Simulation summary

Within G₀W₀@r²SCAN, Be9Te6Se2Br2 in Pmm2, #25 is found to have a calculated band gap by G0W0 of 3.24 eV.
K2NaP in P63/mmc, #194 was studied in r²SCAN+rVV10, where its energy of formation equals -0.42 eV per atom.